Formula; Functional; Shortest adsorbate-to-substrate O–Ir bond distance [Å]; Shortest adsorbate-to-substrate C–Ir bond distance [Å]; Shortest adsorbate-to-substrate H–Ir bond distance [Å]; O–C bond distance in the adsorbate [Å]; r_max(C–C), adsorbate-internal bonds [Å]; C–H bond distance in the adsorbate [Å]
cyclo-CCH(O)CH2CH2CCHCH2CH2_ads at the Ir(111) surface; rev-vdW-DF2; 1.97; 2.08; 1.93; 1.41; 1.55; 1.15